r²SCAN gives an A15 Mo3Ge(221) slab a surface energy of 2.8 J/m2. r²SCAN gives the (001) face of orthorhombic Sr2O(CN2) [No. 62] a surface energy of 0.7 J/m2. r²SCAN predicts that a trigonal RbAlP(01-13) slab [No. 164] has a surface energy of 0.2 J/m2. r²SCAN predicts that a cubic Co2GaSn(331) slab [No. 225] has a surface energy of 1.2 J/m2. r²SCAN predicts that a monoclinic BaBS3(111) slab [No. 14] has a surface energy of 0.3 J/m2. r²SCAN+rVV10 gives an orthorhombic PbGa2GeS6(001) slab [No. 43] a surface energy of 0.4 J/m2. r²SCAN predicts that an orthorhombic La3Th3Si4(131) slab [No. 38] has a surface energy of 1.1 J/m2. r²SCAN gives a rhombohedral V3Ru4Si(0001) slab [No. 166] a surface energy of 2.5 J/m2. r²SCAN gives a hexagonal ScNi5(11-21) slab [No. 191] a surface energy of 2.1 J/m2. r²SCAN predicts that a monoclinic CaCr2Se4(001) slab [No. 10] has a surface energy of 0.6 J/m2. r²SCAN predicts that a monoclinic Mg2Te3O8(201) slab [No. 15] has a surface energy of 0.5 J/m2. r²SCAN predicts that a cubic Ti6PdIn(110) slab [No. 200] has a surface energy of 1.9 J/m2.